Calculated properties

When the removal of one surface atom as AlF3(g) on initially clean (101̄0) surface of AlN after 3.2 N per nm² have each been replaced by 3 F (0.93 nm² cell) is calculated with rev-vdW-DF2//r2SCAN+rVV10 (remark: not checked against measurements; an upper bound), the E_rem, lowest value among the sites found, any ligands sourced from the surface is 6.07 eV.
When an O atom (bonded to 1 In, 1 Ga and 2 Zn; 2.89 Å from the defect) at an O vacancy holding one H (charge -1; as H on metal; the missing O was bonded to 1 Ga and 2 Zn; nearest metals Ga at 1.8 Å, Zn at 2.0 Å, Zn at 2.7 Å, Ga at 3.0 Å and Ga at 3.3 Å) in a-InGaZnO₄ obtained at a quenching rate of 3 K ps⁻¹ is calculated with LAK on r2SCAN geometries (remark: such values missed their lab check; a learned potential made the glass; metals trap two of the electrons, and in HSE06 such forms are almost never as stable as charge +1; includes a lasting rearrangement of the glass), the C_Q(¹⁷O) is -2.27 MHz.
When the reaction Ga* + 3 F* + CH3SH(g) → Ga vacancy + GaF2(SCH3)(g) + HF(g) at a top Ga atom (originally bonded to 3 F and 2 O) on fluorinated β-Ga₂O₃(010) with 11.6 F/nm² (1.37 nm² cell) is calculated with r2SCAN+rVV10 (remark: this method missed its lab check on which materials etch; the surface is metastable, as it has a lower form), the energy of the overall reaction per atom removed is 4.67 eV.
When the reaction OH(surface) + HF(g) → F(surface) + H2O(g) on a-SiO₂ with surface OH (rearranged structure) after OH → F exchange at 0.7 sites/nm² (1.45 nm² cell) is calculated with HSE06//r2SCAN+rVV10 (remark: not checked against measurements; one patch of a glass that a learned potential made), the average reaction energy from zero to this coverage is -0.38 eV.